First-principles data

At the r2SCAN level, TiV2Al4 (I4/mmm, no. 139) shows an ε_2 at 0.5 eV excluding the intraband (Drude) term of 72, an ε_2 at 0.75 eV excluding the intraband (Drude) term of 52, an ε_2 at 1 eV excluding the intraband (Drude) term of 37, an ε_2 at 1.25 eV excluding the intraband (Drude) term of 29, an ε_2 at 1.5 eV excluding the intraband (Drude) term of 24 and an ε_2 at 2 eV excluding the intraband (Drude) term of 20.
At the r2SCAN level, YZrIr (Pnma, no. 62) shows an ε_2 at 3 eV excluding the intraband (Drude) term of 14 and an ε_2 at 5 eV excluding the intraband (Drude) term of 11.
At the r2SCAN level, CaAu (Cmcm, no. 63) shows an ε_2 at 3 eV excluding the intraband (Drude) term of 7.3 and an ε_2 at 5 eV excluding the intraband (Drude) term of 4.7.
According to r2SCAN, Ti6NSe2 (C2/m, no. 12) has an ε_2 at 0.5 eV excluding the intraband (Drude) term of 67, an ε_2 at 0.75 eV excluding the intraband (Drude) term of 52, an ε_2 at 1 eV excluding the intraband (Drude) term of 40, an ε_2 at 1.25 eV excluding the intraband (Drude) term of 33, an ε_2 at 1.5 eV excluding the intraband (Drude) term of 30 and an ε_2 at 2 eV excluding the intraband (Drude) term of 21.